First-principles data

DFT (r2SCAN) gives CaRhZn4 intermetallic (space group F-43m) an ε1 at 633 nm of 14 and an imaginary part of the dielectric function at 633 nm of 32. DFT (r2SCAN) predicts that Hf3TaC4 (hafnium tantalum carbide) (space group R-3m) has an ε1 at 633 nm of 8.0 and an imaginary part of the dielectric function at 633 nm of 9.7. DFT (r2SCAN) predicts that RhZnIn intermetallic (space group Cmcm) has an ε1 at 633 nm of -3.3 and an imaginary part of the dielectric function at 633 nm of 9.7. DFT (r2SCAN) gives TiSnAs (titanium tin arsenide) (space group P4/nmm) an ε1 at 633 nm of 2.6 and an imaginary part of the dielectric function at 633 nm of 16.